Within r2SCAN, a Sn_Bi center in Sc4BBi2 in I4/mmm (1 in 10) is found to have an a-axis lattice constant of 4.601 angstrom, a lattice constant c of 15.09 angstrom, a mean distance between the dopant and its 9 nearest neighbours of 3.135 angstrom and a volume change per atom of -0.311 %.
The (1 0 0) face of ScZrS in P4/nmm (9.0 Å film) was studied in AM05, where its WF equals 2.7 eV.
Within r2SCAN, a Hf_Ti center (site 1 of 2) in TiGeO4 in Pmmm (1 in 8) is found to have an a-axis lattice constant of 2.920 angstrom, a length of lattice vector b of 6.414 angstrom, a lattice constant c of 6.427 angstrom, a mean distance between the dopant and its 6 nearest neighbours of 2.037 angstrom and a volume change per atom of 1.434 %.
BaSrSnBiO6 in F-43m was studied in PBEsol (remark: doubtful: the cell and its end members may not have kept one structure), where its ΔE_mix vs. Fm-3m Ba2SnBiO6 and Fm-3m Sr2SnBiO6 equals 2.283 meV/atom.
Within DD-r²SCANH, a neutral W vacancy (4-fold site) in KNdW2O8 in C2/m (24-atom cell) (remark: doubtful: the result may owe much to the strain of another method's geometry) is found to have a computed largest gap near EF of 3.793 eV and a computed E_gap (HOMO-LUMO) of 3.793 eV.
Within r2SCAN, an Ag_Pt center in Ir3Pt in C2/m (1 in 9) is found to have a ΔE_sub of 0.7 eV.
A neutral Hf_Cr center in Hf4Cr2CN5 in P-3m1 (48-atom cell, from the pure elements) was studied in PBEsol, where its defect formation enthalpy ΔHf equals -3.2 eV.
ordered CSi0.5Ge2.5 in Pm was studied in WC, where its DOS near EF (about ±0.4 eV) equals 0.073 states/eV per atom.
Within r2SCAN, a Cl_S center (site 1 of 2) in Cu2CdGeS3Te in Cm (1 in 12) is found to have an a-axis lattice constant of 7.927 angstrom, a length of lattice vector b of 7.900 angstrom, a lattice constant c of 6.914 angstrom, a mean distance between the dopant and its 4 nearest neighbours of 2.614 angstrom and a volume change per atom of 1.154 %.
Within PBEsol, Ca2Pd5PtAl4 in Cmmm (remark: doubtful) is found to have a DOS near EF (about ±0.4 eV) of 0.274 states/eV per atom.
Within r²SCAN+rVV10, a sheet of CoTeMoO6 is found to have an IP of 6.5 eV.
CaIrInGa2Al in Pmma was studied in PBEsol, where its heat of formation equals -0.5 eV per atom.
Within r2SCAN, O substituting for C (site 1 of 2) in Ti6C3N2 in C2/m (1 in 9) is found to have a DOS near EF (about ±0.4 eV) of 0.339 states/eV per atom.
The (1 0 0) face of Ta3TiC4 in I4/mmm (11.0 Å film) was studied in PBEsol, where its computed energy band gap equals 0.0 eV.
A neutral Bi-on-Ca antisite (site 2 of 2) in Ca8BiSb5 in I-4 (28-atom cell, from the pure elements) was studied in HSE06 (remark: doubtful: it includes the strain energy of another functional's geometry), where its defect formation enthalpy ΔHf equals 1.7 eV.
A neutral In-on-Cu antisite (site 2 of 4) in HfCu8In3 in P1 (36-atom cell, from the pure elements) was studied in PET-OMAD-S (machine-learned potential), where its defect formation enthalpy ΔHf equals 1.1 eV.
The (11-20) surface of YHfN2 in R-3m (9.8 Å film) was studied in MVS (remark: doubtful), where its DOS near EF (about ±0.2 eV) equals 0.343 states/eV per atom.
Within r2SCAN, the (1 1 1) face of Sr2Rh in Fm-3m (8.3 Å film) is found to have a specific surface energy of 0.5 J/m2.
FeRh4ZnSn2 in P4/mmm was studied in HSE06, where its computed energy band gap equals 0.0 eV.
Ca2LaInSe4 in P2/m was studied in SCAN, where its computed energy band gap equals 0.2 eV.
Within SevenNet-l3i5 (machine-learned potential), Zr3Mn2Zn in P4/mmm is found to have a V/N of 18 A^3/atom.
A neutral Ti vacancy in TiMoPd6 in Pmm2 (32-atom cell) was studied in r2SCAN, where its avg. 1NN radial relaxation around the defect (+ outward, − inward) equals -0.004 angstrom and its largest displacement of a host atom equals 0.044 angstrom.
A Bi_Sn center (4-fold site) in Ca2Rh4GaSn3 in C222 (1 in 9) was studied in HSE06, where its DOS near EF (about ±0.4 eV) equals 0.380 states/eV per atom.
Ta4Nb3WIr2 in Amm2 was studied in rMS-RPBEl (remark: doubtful: it includes the strain energy of another functional's geometry), where its heat of formation equals -0.3 eV per atom.
A Ge_As center in a sheet of MnAsS4 (1 in 6) was studied in HISS, where its WF equals 5.8 eV.
Within r²SCAN+D3(BJ), a sheet of SnTiNb2S8 in Cm (1 layer) is found to have a WF of 5.9 eV.
Within HSE06, a (001) film of MgY2Se3 (about 9 Å thick (on the ordered crystal's own axes), with Sc for the outermost Y) is found to have a WF of 2.2 eV.
CdPbS2 in C2/m was studied in HSE06, where its density ρ equals 6.791 g/cm3, its average nearest-neighbor distance ⟨dNN⟩ equals 2.709 angstrom, its a-axis lattice constant equals 6.976 angstrom, its length of lattice vector b equals 12.25 angstrom, its lattice constant c equals 6.916 angstrom and its interaxial angle β in the conventional cell equals 107.7 °.
Within PBEsol, the (0 1 0) face of Hg3SSe2 in Cc (19.3 Å film) is found to have a CBM depth below vacuum of 5.2 eV.
A Zn_Ge center in inverse Heusler Mn2CoGe in F-43m (1 in 8) was studied in PET-OMat-S (machine-learned potential), where its ΔE_sub equals 0.8 eV.
Within LDA, the (11-20) face of ordered AlP0.5As0.5 in R-3m (5.4 Å film) is found to have a WF of 4.8 eV.
A Hf_V center (8-fold site) in V3Ru5 in Pbam (1 in 12) was studied in r2SCAN, where its a-axis lattice constant equals 5.236 angstrom, its length of lattice vector b equals 10.12 angstrom, its lattice constant c equals 4.131 angstrom, its mean distance between the dopant and its 8 nearest neighbours equals 2.611 angstrom and its volume change per atom equals 1.723 %.